CuBe4CoO6 (copper beryllium cobalt oxide) in R-3m by r2SCAN+U → r2SCAN+U BTE 4ph share of heat-carrying phonon scattering at T = 300 K 4.7 %